{"compound": "monoclinic ZrO2", "space_group": "P21/c", "system": "Ga on Zr's site next to N on O's site, charge +1, spin 1/2, on the O site with 3 Zr at a mean 2.09 Å, about C1 symmetry, nucleus: Zr with 6 O at 2.03 to 2.30 Å and 1 N at 2.23 Å, 2.23 Å from the atom with the most spin", "method": "r2SCAN on HSE06 geometries", "remark": "this charge is never the stable one; the isotropic part is numerically unsure by about 3 MHz; the isotropic part lacks core polarization; in a test radical the isotropic part was over 25% off the all-electron value", "isotropic hyperfine parameter a for zirconium-91 [MHz]": 7.99}
{"compound": "SiC", "space_group": "P6_3mc", "system": "Mo on Si's site at the C core of the Frank partial of vacancy type, 4H polytype, b = 1/4[0001], u = ⟨11-20⟩, stacking-fault plane (0001), lowest-energy core model found, linear defect density 1 per 12.3 Å", "method": "r2SCAN meta-GGA", "remark": "this method missed its lab check in Si", "binding energy to the dislocation (positive = attractive) at a Fermi level 0.57 eV above the VBM [eV]": 2.25, "binding energy to the dislocation (positive = attractive) at a Fermi level 1.74 eV above the VBM [eV]": 2.35}